First-principles data

formula & system & theory & remark & result \\
\hline
amorphous InGaZnO$_{4}$ with a low mass density of 5.53 g cm⁻³ & H atom (neighbours Ga at 1.60 Å (which has 3 O), In at 2.15 Å (5 O); nearest O at 2.61 and 2.71 Å) at an O vacancy holding one H (charge +1; as H on metal; the missing O was bonded to 1 In and 2 Ga; nearest metals Ga at 1.7 Å, In at 2.2 Å, Ga at 2.5 Å, Zn at 3.0 Å and Ga at 3.5 Å) & LAK on r2SCAN geometries & such values missed their lab check, which had only other elements; a learned potential made the glass & ²H quadrupolar coupling constant (C_Q) 0.074 MHz; asymmetry parameter η of the electric field gradient tensor 0.20 \\
one V adatom on a free-standing one-layer h-BN sheet with a single B vacancy whose 3 rim atoms are O in place of the host atoms & at the transition state for passing through & r2SCAN+rVV10 & - & normal distance to the central plane of the 2D layer 1.53 Å; q$_{Bader}$(V) 0.82 e; Hirshfeld spin population of V, N↑ − N↓ 3.55 μB; net spin moment 3 μB; closest V–O distance 1.90 Å; energy cost of deforming the sheet 4.93 eV \\
ferroelectric o-phase (Pca21) Hf$_{0.5}$Zr$_{0.5}$O$_{2}$ (001) layer between two grounded Mo (110) contacts & 8 cation planes thick, ordered alloy, bcc Mo strained to fit the film, abrupt single-domain model, polarization counted from cubic fluorite, with 1/6 O added for each outermost cation at its top interface, polarized toward the top interface, planes counted from the interface that the polarization points away from & r2SCAN+rVV10 & not checked against measurements & N(E$_{F}$) in cation plane 1 0.083 per eV per cation; N(E$_{F}$) in cation plane 2 0.0045 per eV per cation; N(E$_{F}$) in cation plane 3 0.00026 per eV per cation; N(E$_{F}$) in cation plane 4 2.1e-05 per eV per cation; N(E$_{F}$) in cation plane 5 4.9e-05 per eV per cation; N(E$_{F}$) in cation plane 6 0.00071 per eV per cation \\
amorphous phase of In-Ga-Zn-O with 2:1:2 cation stoichiometry & O atom (neighbours In at 2.13 Å (which has 5 O), In at 2.20 Å (6 O), In at 2.22 Å (5 O), In at 2.52 Å (6 O); 2.34 Å from the defect) at an O vacancy (charge +2; the missing O was bonded to 3 In and 1 Zn; nearest metals In at 2.1 Å, Zn at 2.1 Å, In at 2.3 Å, In at 2.7 Å and In at 3.3 Å), 1 eV broadening, energy scale calibrated to ZnO's measured peak & r2SCAN with a full core hole & not checked against measurements; a learned potential made the glass & oxygen K-edge photoabsorption cross section at peak 1 of 4 0.99 Mb; O K-edge absorption cross section at the 2nd of 4 peaks 0.62 Mb; maximum cross-section of the 3rd of 4 peaks in the O K-edge absorption spectrum 0.84 Mb; O K-edge absorption cross section at the 4th of 4 peaks 0.37 Mb \\